{"formula": "V_N near the Si₃N₄/Al₀.₂₅Ga₀.₇₅N interface on the polar faces of Al₀.₂₅Ga₀.₇₅N", "case": "1.2 Å into the amorphous Si3N4 from interface 1, the metal face, (0001), of Al0.25Ga0.75N against Si3N4", "xc": "HISS", "remark": "one site in one model; a metastable level in HSE06; the same calculation in HSE06 missed its lab check", "Fermi level position above the Al₀.₂₅Ga₀.₇₅N VBM where the stable charge state changes between +3 and +2 [eV]": 1.80, "Fermi level position above the Al₀.₂₅Ga₀.₇₅N VBM where the stable charge state changes between +2 and +1 [eV]": 1.09}
{"formula": "near-interfacial nitrogen vacancy in the Al₂O₃/Al₀.₂₅Ga₀.₇₅N(0001) system", "case": "1.5 Å into the Al0.25Ga0.75N from interface 1, the Ga face, (0001), of Al0.25Ga0.75N against Al2O3", "xc": "r²SCAN", "remark": "one site in one model; one charge is only metastable; the defect moves or rebonds away from this site; the same calculation in HSE06 missed its lab check", "Fermi level position above the Al₀.₂₅Ga₀.₇₅N VBM where the stable charge state changes between +1 and 0 [eV]": 3.55, "Fermi level position above the Al₀.₂₅Ga₀.₇₅N VBM where the stable charge state changes between +1 and -1 [eV]": 3.16}
{"formula": "N_3≡Ge configuration, Ge substituting for the dangling-bond Ga, near the interface of SiO₂ on the polar Al₀.₂₅Ga₀.₇₅N faces", "case": "0.5 Å into the Al0.25Ga0.75N from interface 1, the metal face, (0001), of Al0.25Ga0.75N against SiO2", "xc": "HSE", "remark": "one site in one model; the defect moves or rebonds away from this site; includes a wider rearrangement of the stack; this method missed its lab check", "Fermi level position above the Al₀.₂₅Ga₀.₇₅N VBM where the stable charge state changes between +2 and +1 [eV]": 1.99}